First-principles data

Formula  Space group  System  Theory  Remark  Mean lattice thermal conductivity at 300 K by the Boltzmann equation in PBEsol [W/(m K)]  Lattice thermal conductivity in its worst direction at 300 K by the Boltzmann equation in PBEsol [W/(m K)]  Ratio of the best direction's lattice thermal conductivity to the worst's at 300 K by the Boltzmann equation in PBEsol  Mean lattice thermal conductivity in grains of 20 nm at 300 K by the Boltzmann equation in PBEsol [W/(m K)]
Mg₃NiO₄  Pm3̄m  temperature: 300, grain: 20  Boltzmann equation in PBEsol  without scattering by spins  33.75  33.75  1.00  9.99